Simulation summary

LAK on r2SCAN geometries predicts that a Ga atom (bonded to 4 O; to 5 O without the defect; 2.31 Å from the defect) at an O vacancy (charge 0; the missing O was bonded to 3 Ga; nearest metals Ga at 1.4 Å, Ga at 1.6 Å, Ga at 2.3 Å, Zn at 3.2 Å and Ga at 3.3 Å) in amorphous Ga-Zn oxide (Ga:Zn = 2:1) (remark: such values missed their lab check; a learned potential made the glass; the sign means little, as η is near 1) has a gallium-71 quadrupolar coupling C_Q of 14.3 MHz.

DFT (LDA) predicts that perovskite praseodymium scandate (remark: this method missed its lab check; 4f levels left out) has a theoretical energy band gap of 4.30 eV. Experimentally, it has a band gap of 4.74 eV.

transition-state theory on RPBE with r2SCAN+rVV10's prefactor gives a single W adatom on a (1×1) Mo bilayer on W(110) (remark: not checked against measurements; the added element's arrangement is assumed) a single-path hopping rate in the most favorable direction at 25 °C of 1.6 s⁻¹, a single-path hopping rate in the most favorable direction at 100 °C of 420 s⁻¹, a single-path hopping rate in the most favorable direction at 250 °C of 230000 s⁻¹ and a single-path hopping rate in the most favorable direction at 400 °C of 7.8e+06 s⁻¹.

RPBE + a wind-force scattering model gives the jump of one solute Mn atom into a neighboring Cu vacancy in Cu (space group Fm-3m) (2.53 Å jump with fractional vector 0, 0.5, 0.5) (remark: the same calculation in r2SCAN missed its lab check; the functionals differ widely) a wind effective valence times resistivity, K, with the current parallel to the atomic jump (negative sign for a wind force along the electron flow) of -60 uOhm cm.